Calculated properties

amorphous Si76Zr15Al9 oxide was studied in r2SCAN+rVV10 (remark: a learned potential made the glass; the cells have voids), where its harmonic phonon specific heat at 100 K equals 0.244 J/(g K), its harmonic phonon specific heat at 150 K equals 0.379 J/(g K), its harmonic phonon specific heat at 200 K equals 0.492 J/(g K), its harmonic phonon specific heat at 250 K equals 0.586 J/(g K), its harmonic phonon specific heat at 300 K equals 0.663 J/(g K) and its harmonic phonon specific heat at 400 K equals 0.780 J/(g K).
Within r2SCAN+rVV10, an amorphous solid of 48.8% N, 51.2% Si by atoms, at 3.1 g/cm³ (remark: a learned potential made the glass) is found to have a harmonic phonon specific heat at 100 K of 0.174 J/(g K), a harmonic phonon specific heat at 150 K of 0.327 J/(g K), a harmonic phonon specific heat at 200 K of 0.467 J/(g K), a harmonic phonon specific heat at 250 K of 0.588 J/(g K), a harmonic phonon specific heat at 300 K of 0.688 J/(g K) and a harmonic phonon specific heat at 400 K of 0.835 J/(g K).